GGA-PBEsol run on As₂Bi₃Ga₇Sb₂ (R3m) finished: average volume per atom = 28.2 Å³ per atom
HSE run on MgSn₅Te₆ (C2/m) finished: unit-cell edge length a = 7.707 Å, b = 13.35 Å, lattice parameter c = 7.723 Å, mass per unit volume = 6.135 g cm⁻³, average nearest-neighbor distance = 3.074 Å, cell angle beta (conventional cell) = 109.5 °